DFT results

According to r2SCAN, Pb2ZrTiO6 (PZT 50/50) (I4mm, No. 107) has a heat of formation of -2.61 eV atom⁻¹.
At the HSE06 level, TaNbO4 (C2/m, No. 12) shows a high-frequency dielectric constant of 6.37, a lowest zone-centre optical mode frequency of 102 cm^-1 and a highest zone-centre vibrational frequency including the LO shift of 988 cm^-1.
According to r2SCAN, Ca3Zn8Al3 (Immm, No. 71) has a mass density of 4.64 g/cc, an energy above the convex hull of competing phases of 21 meV atom⁻¹, a cohesive energy of 2.35 eV atom⁻¹ and a DOS at the Fermi level of 0.36 per eV per atom.
According to harmonic phonons in HSE06 (as a correction to r²SCAN's, with PBEsol+U's Born charges), MgNiGe2O6 (C2/c, No. 15) has an rms vibrational amplitude of oxygen along a single axis at 298 K with the HSE06 hybrid functional of 0.076 Å and a HSE06 oxygen phonon band center of 493 cm^-1.